Simulation summary

Task: estimate the HSE06 result for Ca at the Al position adjacent to a N vacancy in wurtzite AlN (P63mc) (charge -1, spin 1/2, about C1 symmetry, nucleus: N with 4 Al at 1.88 Å, 1.88 Å from the atom with the most spin).
Answer: ¹⁴N isotropic hyperfine coupling constant 16.2 MHz, dipolar hyperfine coupling T of ¹⁴N (A∥ = A_iso + 2T) 1.70 MHz, ¹⁴N nuclear quadrupole coupling constant -0.15 MHz, quadrupole asymmetry parameter 0.40, spin-up minus spin-down electron count in the atom's Voronoi cell 0.037 electrons and net s-electron spin within the atom's projector augmented-wave sphere 0.005 electrons

Q: What does r²SCAN on HSE06 geometries give for Si at the B position adjacent to Si at the B position in cubic BN (F-43m) (charge +1, spin 1/2, about C2v symmetry, nucleus: N with 4 B at 1.57 to 1.59 Å, 2.98 Å from the atom with the most spin, mean of 2 alike) (remark: in a test radical the isotropic part was over 25% off the all-electron value)?
A: The ¹⁴N isotropic hyperfine coupling constant is 9.54 MHz and the dipolar hyperfine coupling T of ¹⁴N (A∥ = A_iso + 2T) is 0.20 MHz.

Task: estimate the HSE06 result for interstitial Au in wurtzite GaN (P63mc) (charge +2, spin 1/2, about Cs symmetry, nucleus: N with 2 Ga at 1.89 Å and 1 Au at 1.90 Å, with the most spin).
Answer: ¹⁴N isotropic hyperfine coupling constant 28.5 MHz, dipolar hyperfine coupling T of ¹⁴N (A∥ = A_iso + 2T) 35.7 MHz, ¹⁴N nuclear quadrupole coupling constant 3.71 MHz, quadrupole asymmetry parameter 0.48, spin-up minus spin-down electron count in the atom's Voronoi cell 0.736 electrons and net s-electron spin within the atom's projector augmented-wave sphere 0.019 electrons

Task: estimate the r²SCAN on HSE06 geometries result for F at the O position adjacent to N at the O position in ferroelectric orthorhombic HfO2 (charge -1, spin 1/2, on the O site with 3 Hf at a mean 2.10 Å and the O site with 4 Hf at a mean 2.18 Å, about C1 symmetry, nucleus: N with 4 Hf at 2.09 to 2.20 Å, part of the defect, 4.64 Å from the atom with the most spin) (remark: this charge is never the stable one; the electron may be partly the host's own; in a test radical the isotropic part was over 25% off the all-electron value).
Answer: ¹⁴N isotropic hyperfine coupling constant -0.03 MHz and dipolar hyperfine coupling T of ¹⁴N (A∥ = A_iso + 2T) 0.03 MHz

Task: estimate the r²SCAN on HSE06 geometries result for B at the Si position adjacent to a N-on-O antisite in orthorhombic Si2N2O (Cmc21) (charge +1, spin 1/2, about C1 symmetry, nucleus: N with 1 N at 1.53 Å and 3 Si at 1.77 to 1.83 Å, 1.53 Å from the atom with the most spin) (remark: in a test radical the isotropic part was over 25% off the all-electron value).
Answer: ¹⁴N isotropic hyperfine coupling constant 2.22 MHz and dipolar hyperfine coupling T of ¹⁴N (A∥ = A_iso + 2T) 3.65 MHz

Q: What does PBEsol on HSE06 geometries give for Pd at the Si position in β-Si3N4 (charge -1, spin 3/2, about Cs symmetry, nucleus: N with 3 Si at 1.75 Å, 2.94 Å from the atom with the most spin) (remark: the ground state is unsure)?
A: The ¹⁴N isotropic hyperfine coupling constant is 2.06 MHz, the dipolar hyperfine coupling T of ¹⁴N (A∥ = A_iso + 2T) is 0.84 MHz, the ¹⁴N nuclear quadrupole coupling constant is -1.98 MHz and the spin-up minus spin-down electron count in the atom's Voronoi cell is 0.047 electrons.